Simulation summary

gas-phase formation of SiF3OCHO and HF from SiF4 and HCOOH by protonolysis | ωB97M-V//ωB97X-D3(BJ) | Eckart tunnelling factor κ at 100 °C for the highest TS 1 | Eckart tunnelling factor κ at 200 °C for the highest TS 1 | Eckart tunnelling factor κ at 300 °C for the highest TS 1 | Eckart tunnelling factor κ at 400 °C for the highest TS 1
formation of TiF3 and SiCl3F from TiF4 and SiCl3 via gas-phase abstraction | ωB97M-V//ωB97X-D3(BJ) | Eckart tunnelling factor κ at 100 °C for the highest TS 1 | Eckart tunnelling factor κ at 200 °C for the highest TS 1 | Eckart tunnelling factor κ at 300 °C for the highest TS 1 | Eckart tunnelling factor κ at 400 °C for the highest TS 1
bimolecular gas-phase exchange BCl3 + SiH2Cl2 → BHCl2 + SiHCl3 | ωB97M-V//ωB97X-D3(BJ) | Eckart tunnelling factor κ at 100 °C for the highest TS 1 | Eckart tunnelling factor κ at 200 °C for the highest TS 1 | Eckart tunnelling factor κ at 300 °C for the highest TS 1 | Eckart tunnelling factor κ at 400 °C for the highest TS 1
the gas-phase protolysis Si(CH3)3(N(CH3)2) + CH3OH → Si(CH3)2(N(CH3)2)(OCH3) + CH4 | ωB97M-V//ωB97X-D3(BJ) | Eckart tunnelling factor κ at 100 °C for the highest TS 2 | Eckart tunnelling factor κ at 200 °C for the highest TS 1.5 | Eckart tunnelling factor κ at 300 °C for the highest TS 1.3 | Eckart tunnelling factor κ at 400 °C for the highest TS 1.2
the gas-phase silylation SiH2I2 + Si2H6 → SiH3SiHI2 + SiH4 | ωB97M-V//ωB97X-D3(BJ) | Eckart tunnelling factor κ at 100 °C for the highest TS 1 | Eckart tunnelling factor κ at 200 °C for the highest TS 1 | Eckart tunnelling factor κ at 300 °C for the highest TS 1 | Eckart tunnelling factor κ at 400 °C for the highest TS 1
gas-phase reaction HfCp2Cl2 + Si(NH2)4 → Hf(NHSi(NH2)3)CpCl2 + CpH, second reactant: a molecular model of an amino group; surface modeled: silicon nitride | ωB97M-V//ωB97X-D3(BJ) (remark: another of the model's groups binds in the highest saddle, which may lie too low) | Eckart tunnelling factor κ at 100 °C for the highest TS 4.4 | Eckart tunnelling factor κ at 200 °C for the highest TS 2.4 | Eckart tunnelling factor κ at 300 °C for the highest TS 1.8 | Eckart tunnelling factor κ at 400 °C for the highest TS 1.5
gas-phase silyl group transfer between RuCl2(CO)3 and SiH4 producing Ru(SiH3)Cl(CO)3 and HCl | ωB97M-V//ωB97X-D3(BJ) | Eckart tunnelling factor κ at 100 °C for the highest TS 0.92 | Eckart tunnelling factor κ at 200 °C for the highest TS 0.92 | Eckart tunnelling factor κ at 300 °C for the highest TS 0.92 | Eckart tunnelling factor κ at 400 °C for the highest TS 0.92
bimolecular gas-phase exchange SiHCl3 + Zn(C2H5)2 → SiHCl2CH2CH3 + Zn(C2H5)Cl | ωB97M-V//ωB97X-D3(BJ) | Eckart tunnelling factor κ at 100 °C for the highest TS 1 | Eckart tunnelling factor κ at 200 °C for the highest TS 1 | Eckart tunnelling factor κ at 300 °C for the highest TS 1 | Eckart tunnelling factor κ at 400 °C for the highest TS 1
gas-phase reaction Mo(MeCp)(CO)(NO) + Si(NH2)4 → MoH(NHSi(NH2)3)(MeCp)(CO)(NO), second reactant: a molecular model of an amino group; surface modeled: silicon nitride | ωB97M-V//ωB97X-D3(BJ) | Eckart tunnelling factor κ at 100 °C for the highest TS 1 | Eckart tunnelling factor κ at 200 °C for the highest TS 1 | Eckart tunnelling factor κ at 300 °C for the highest TS 1 | Eckart tunnelling factor κ at 400 °C for the highest TS 1
gas-phase silylation Rh(acac)3 + SiH4 → Rh(SiH3)(acac)2 + Hacac, Hacac: acetylacetone (enol), acac: acetylacetonate | ωB97M-V//ωB97X-D3(BJ) | Eckart tunnelling factor κ at 100 °C for the highest TS 1.5 | Eckart tunnelling factor κ at 200 °C for the highest TS 1.3 | Eckart tunnelling factor κ at 300 °C for the highest TS 1.2 | Eckart tunnelling factor κ at 400 °C for the highest TS 1.1
gas-phase insertion reaction of SiH2 with SiCl4 giving SiH2ClSiCl3 | ωB97M-V//ωB97X-D3(BJ) | Eckart tunnelling factor κ at 100 °C for the highest TS 1 | Eckart tunnelling factor κ at 200 °C for the highest TS 1 | Eckart tunnelling factor κ at 300 °C for the highest TS 1 | Eckart tunnelling factor κ at 400 °C for the highest TS 1
gas-phase ligand exchange Si(CH3)3(N(CH3)2) + BH3 → SiH(CH3)3 + BH2N(CH3)2 | ωB97M-V//ωB97X-D3(BJ) | Eckart tunnelling factor κ at 100 °C for the highest TS 1 | Eckart tunnelling factor κ at 200 °C for the highest TS 1 | Eckart tunnelling factor κ at 300 °C for the highest TS 1 | Eckart tunnelling factor κ at 400 °C for the highest TS 1